{"formula": "SrMg2S3", "sg": "P-3m1", "xc": "HSE06 hybrid DFT", "calculated smallest direct gap [eV]": 3.968}
{"formula": "AlGa4P4Sb", "sg": "Imm2", "case": "ε_biax = -3% in the (001) plane", "xc": "B1WC", "calculated smallest direct gap [eV]": 1.460}